Formula; System; Method; Ge-O distance (bond to the leaving group) [Å]
fourth intermediate in the aqueous cleavage of the Ge-O bond of GeF3-OSi(OH)3 (a cluster model of a silicate of Ge) by H3PO4; "3 further explicit waters, etchant at 1 mol/L, associative path; at this point: adduct"; B3LYP-D4/C-PCM; 1.974